Simulation summary

bare m-HfO2(001) surface, C atom (bonded to 3 H and N; one of 8 alike) of intact adsorbed Hf(NMe2)4, adsorption density 0.95 nm⁻² by HSE06 ΔSCF on r²SCAN+rVV10 geometries (remark: not checked against measurements; the surface is metastable, as it has a lower form; partly dissociated, with a bond stretched by over 18%; includes a rearrangement of the slab) -> core-level C 1s binding-energy shift (relative to C bonded to 3 H and N in gaseous Hf(NMe2)4, a mean over 8 such atoms) -0.55 eV
Rh (Fm-3m), (111) cleavage with Co replacing Rh atoms at the fracture plane, 1 Co per 4 primitive in-plane unit cells (planar density 4.0 × 10¹⁴ cm⁻²), electrically neutral cell, fracture plane between layers initially 2.19 Å apart by DFT (r2SCAN) (remark: r2SCAN probably overstates the clean faces' magnetism) -> rigid separation energy (rigidly separated, far apart) 4.552 J/m²